3C-silicon carbide [F-43m], (V_Si + O_C) complex, 3C polytype, charge 0, spin 1, about C3v symmetry, nucleus: C with 3 Si at 1.83 Å, with the most spin, mean of 3 alike by r2SCAN on HSE06 geometries (remark: in a test radical the isotropic part was over 25% off the all-electron value) → isotropic ¹³C hyperfine coupling a 84.5 MHz, axial ¹³C hyperfine coupling b (A∥ = a + 2b) 23.8 MHz